Calculated properties

PBE0-D3(BJ)/SMD//B3LYP-D4 predicts that the Si-C hydrolysis step in acidic wet etching of low-k OSG (modeled by the Si(OSiH3)2(OH)-CH3 cluster) with aqueous H3O⁺ (3 extra explicit H2O, [etchant] = 1 M, dissociative mechanism) (remark: this method missed its lab check; the change with temperature is unreliable; probably too high, as the hydronium must stay beside the bond) has a log10 of the Eyring rate constant per bond (s⁻¹) at 80 °C and 1 M etchant of -16.2 and a log10 of the Eyring rate constant per bond (s⁻¹) at 160 °C and 1 M etchant of -12.7.
HSE06 on r2SCAN+rVV10 geometries gives Ca:Hf0.5Zr0.5O2 in the antipolar Pbca phase, 3.12 cation% Ca, with compensating V_O on 1.56% of O sites (in-plane cell vectors of the polar phase's (111) plane scaled by 0% biaxial strain, own orientation of lowest energy, one special quasi-random Zr16Hf15CaO63 cell) (remark: not checked against measurements) a calculated band gap (counting any defect levels) of 5.42 eV.